DFT results

When LiAgGeO2 (space group #8) is calculated with r²SCAN, the volume is 11.2 Å³/atom. When CdAlGeAs3 (space group #5) is calculated with r2SCAN+rVV10, the volume is 24.1 Å³/atom. When the manganese silver arsenide Mn5AgAs2 (space group #38) is calculated with r2SCAN+rVV10, the volume is 15.7 Å³/atom. When Ag2Ge2RuS5 (space group #1) is calculated with r2SCAN+rVV10, the volume is 19.9 Å³/atom.